Computed values

At the r²SCAN level, an O atom (bonded to 2 In and 1 Ga; 2.92 Å from the defect) at interstitial H (charge -1; as H on metal; nearest metals Ga at 1.6 Å, Zn at 2.0 Å, Ga at 2.7 Å, Ga at 2.8 Å and Zn at 3.0 Å) in a-InGaZnO4 model prepared by cooling at 3 K/ps (remark: not checked against measurements; a learned potential made the glass; usually not the lowest form at this charge; without the cell's charged background, about 0.2 eV higher per unit of positive charge; with the core hole its sign may differ) shows an O 1s binding energy shift without final-state effects, relative to the O average in the defect-free film of -0.18 eV and a change in the atom's initial-state O 1s binding energy on introducing the defect of -0.06 eV.
At the r²SCAN level, an O atom (bonded to 1 Ga and 3 Zn; 3.63 Å from the defect) at interstitial H (charge -1; as a hydroxyl; nearest metals Ga at 2.3 Å, Zn at 2.5 Å, Zn at 2.8 Å, Zn at 2.9 Å and Zn at 3.0 Å) in amorphous gallium-zinc oxide (1:1 Ga:Zn) (remark: not checked against measurements; a learned potential made the glass; metals trap two of the electrons, and in HSE06 such forms are almost never as stable as charge +1; includes a lasting rearrangement of the glass; without the cell's charged background, about 0.2 eV higher per unit of positive charge; with the core hole its sign may differ) shows an O 1s binding energy shift without final-state effects, relative to the O average in the defect-free film of 0.15 eV and a change in the atom's initial-state O 1s binding energy on introducing the defect of -0.13 eV.
According to r²SCAN, an O atom (bonded to 4 In; 3.99 Å from the defect) at an O vacancy holding two H (charge 0; as two H on metals; the missing O was bonded to 1 In and 2 Ga; nearest metals Ga at 1.9 Å, Ga at 2.0 Å, In at 2.3 Å, In at 3.2 Å and Ga at 3.2 Å) in amorphous indium-gallium oxide (3:1 In:Ga) (remark: not checked against measurements; a learned potential made the glass; with the core hole its sign may differ) has an O 1s binding energy shift without final-state effects, relative to the O average in the defect-free film of -0.26 eV and a change in the atom's initial-state O 1s binding energy on introducing the defect of 0.06 eV.
According to r²SCAN, an O atom (bonded to 2 In and 1 Ga; 3.17 Å from the defect) at an O vacancy (charge 0; the missing O was bonded to 3 In and 1 Ga; nearest metals Ga at 1.8 Å, In at 1.8 Å, In at 2.2 Å, In at 2.5 Å and Ga at 3.3 Å) in amorphous indium-gallium oxide (1:1 In:Ga) (remark: not checked against measurements; a learned potential made the glass; with the core hole its sign may differ) has an O 1s binding energy shift without final-state effects, relative to the O average in the defect-free film of 0.48 eV and a change in the atom's initial-state O 1s binding energy on introducing the defect of 0.10 eV.
According to r²SCAN, an O atom (bonded to 1 In and 2 Zn; to 1 In and 3 Zn without the defect; 3.49 Å from the defect) at an O vacancy (charge 0; the missing O was bonded to 1 In and 4 Zn; nearest metals Zn at 1.7 Å, Zn at 1.7 Å, In at 2.3 Å, Zn at 2.3 Å and Zn at 2.4 Å) in amorphous indium-zinc oxide (1:5 In:Zn) (remark: not checked against measurements; a learned potential made the glass; it may ionize in a larger cell; with the core hole its sign may differ) has an O 1s binding energy shift without final-state effects, relative to the O average in the defect-free film of 0.02 eV and a change in the atom's initial-state O 1s binding energy on introducing the defect of 0.03 eV.
At the r²SCAN level, an O atom (bonded to 3 In; 3.95 Å from the defect) at an O vacancy holding two H (charge +2; as one H on metal and a hydroxyl; the missing O was bonded to 4 In; nearest metals In at 2.1 Å, In at 2.3 Å, In at 2.6 Å, In at 2.6 Å and In at 3.3 Å) in amorphous In-Ga-Zn-O (In:Ga:Zn = 4:2:3) (remark: not checked against measurements; a learned potential made the glass; without the cell's charged background, about 0.2 eV higher per unit of positive charge; with the core hole its sign may differ) shows an O 1s binding energy shift without final-state effects, relative to the O average in the defect-free film of -0.03 eV and a change in the atom's initial-state O 1s binding energy on introducing the defect of 0.13 eV.
According to r²SCAN, an O atom (bonded to 3 In; to 4 In without the defect; 3.29 Å from the defect) at an O vacancy holding one H (charge +1; as H on metal; the missing O was bonded to 3 In and 1 Ga; nearest metals Ga at 1.7 Å, In at 2.3 Å, In at 2.6 Å, In at 2.7 Å and In at 3.3 Å) in amorphous In-Ga-Zn-O (In:Ga:Zn = 3:1:1) (remark: not checked against measurements; a learned potential made the glass; without the cell's charged background, about 0.2 eV higher per unit of positive charge; with the core hole its sign may differ) has an O 1s binding energy shift without final-state effects, relative to the O average in the defect-free film of -0.21 eV and a change in the atom's initial-state O 1s binding energy on introducing the defect of -0.19 eV.
At the r²SCAN level, an O atom (bonded to 1 In and 3 Zn; 2.78 Å from the defect) at interstitial H (charge -1; as H on metal; nearest metals Zn at 1.7 Å, Zn at 1.7 Å, Zn at 2.7 Å, In at 2.9 Å and Zn at 3.0 Å) in amorphous In-Ga-Zn-O (In:Ga:Zn = 1:1:2) (remark: not checked against measurements; a learned potential made the glass; usually not the lowest form at this charge; without the cell's charged background, about 0.2 eV higher per unit of positive charge; with the core hole its sign may differ) shows an O 1s binding energy shift without final-state effects, relative to the O average in the defect-free film of -0.28 eV and a change in the atom's initial-state O 1s binding energy on introducing the defect of -0.16 eV.